Calculations on BiCoO<sub>3</sub> [Pnma, orthorhombic] with r2SCAN meta-GGA yield a formation energy from the elements of -1.21 eV/atom.
Calculations on the HfV<sub>2</sub>O<sub>6</sub> (110) surface [C2/m, monoclinic] (film thickness 9.7 Å) with AM05 (remark: doubtful: it includes the strain energy of another functional's geometry) yield a surface energy σ of 0.88 J m-2.
Calculations on a free-standing 2D crystal of GeSb<sub>2</sub>SeTe<sub>3</sub> [Pm, monoclinic] (number of layers: 2) with r²SCAN+rVV10 (remark: doubtful) yield a work function of 5.49 eV.
Calculations on a H substitutional on F (H<sub>F</sub>) in ReO3-type ScF<sub>3</sub> (substitution level 1/24) with PET-MAD-S 1.6 (machine-learned potential) yield a substitutional energy of 5.53 eV.
With r²SCAN+D3(BJ)-ATM, we obtain for the ScAg<sub>3</sub>Zn<sub>2</sub> (10-10) surface [P6<sub>3</sub>/mmc, hexagonal] (film thickness 3.9 Å) (remark: doubtful) a mean density of states in a window of roughly ±0.2 eV centred on E<sub>F</sub> of 0.534 states/eV per atom.
Calculations on the Ba<sub>2</sub>Rh (11-20) surface [P-3m1, trigonal] (film thickness 6.6 Å) with HSE06 hybrid DFT yield a computed band gap of 0.00 eV.
Calculations on a Rh substitutional on Ir (Rh<sub>Ir</sub>) in IrPt [P4/nmm, tetragonal] (substitution level 1/16) with r2SCAN meta-GGA (remark: doubtful: the average over energy may be far from the value at the Fermi level itself, and can even change the other way) yield a mean density of states in a window of roughly ±0.4 eV centred on E<sub>F</sub> of 1.108 states/eV per atom.
Calculations on a free-standing 2D crystal of BiSb<sub>3</sub>S<sub>3</sub>Te<sub>3</sub> [Pm, monoclinic] (number of layers: 2) with r²SCAN+D3(BJ) yield a cleaving energy of 0.29 J m-2.